Calculated properties

DFT-HSE06 predicts that Ba2Bi4HgSr2Zn (space group Cm, No. 8) has a calculated band gap of 0.25 eV.
DD-r²SCANH gives 2H-CuAlO2 (space group P63/mmc) a calculated largest Eg near the Fermi energy of 3.974 eV and a calculated energy gap between occupied and unoccupied states of 3.974 eV.
r²SCAN+rVV10 gives Br6GeMn2 (space group C2/m, No. 12) (remark: doubtful: differences from other cells or methods may come from unequal k-meshes, smearings or other settings) an effective mass of electrons of 1.46 mₑ.
rVV10 predicts that the (001) facet of AsBiPd (space group P2_13, No. 198) (12.7 Å thick film) has a work function of 4.55 eV.
DFT-HSE06 gives K2O6RuTa (space group Fm-3m, No. 225) (remark: not the ground state) a max. atomic spin moment ms of 2.047 μ_B.
DFT-PBEsol predicts that FH7O2V4 (space group P1, No. 1) has a ΔEf of -0.62 eV atom⁻¹.
DFT-PBEsol predicts that silver replacing bismuth in BiNi2Sc4Zr (space group Fmmm, No. 69) (1/4 substitution) has an electronic DOS in a window of about ±0.4 eV centered on the Fermi energy of 1.123 states/eV per atom.
DFT-r2SCAN predicts that manganese replacing chromium (3-fold site) in C6Cr23 (space group Fm-3m, No. 225) (1/23 substitution) has an electronic DOS in a window of about ±0.4 eV centered on the Fermi energy of 0.810 states/eV per atom.
DFT-r2SCAN gives tantalum replacing niobium in NbSb4V (space group Cm, No. 8) (1/6 substitution) an a-axis lattice constant of 10.16 Å, a b-axis length of 3.646 Å, a unit-cell parameter c of 8.235 Å, a ⟨d⟩ from the doped site to its 9 NNs of 2.915 Å and a ΔV/V (per-atom volumes) of -0.093 %.
DFT-PBEsol gives mercury replacing aluminum in AlBa2 (space group I4/mmm, No. 139) (1/9 substitution) an electronic DOS in a window of about ±0.4 eV centered on the Fermi energy of 0.879 states/eV per atom.
DFT-HSE06 predicts that the (110) facet of HfMoNiTi (space group P4mm, No. 99) (6.7 Å thick film) has an electronic DOS in a window of about ±0.2 eV centered on the Fermi energy of 0.675 states/eV per atom.
DFT-PBEsol predicts that the (010) facet of CdInLiSe3 (space group Cm, No. 8) (4.2 Å thick film) has an electron affinity (EA) of 3.84 eV.